bixbyite indium oxide, sulfur replacing oxygen, total spin moment of 0 μB in the +6 charge state and 1 μB in the +5 charge state by HSE06 (remark: it has rearranged away from the named sites; the same atoms are lower as another defect; a lower electronic state was found; one charge is never the lowest (negative U); an unsure charge correction; one vibration describes it poorly; from an extrapolated curve; such values missed their lab check) → Huang-Rhys parameter for charge state +5, from the relaxed geometry of charge state +6 75
C-for-S substitution in suspended single-layer SnS with puckered (phosphorene-like) structure by HSE06 (remark: a further charge may be stable; a charge is only barely stable) → thermodynamically stable charge state with the Fermi level at mid-gap 0.00 e, upper limit of the stable charge-state range 2 e, lowest thermodynamically stable charge state -2 e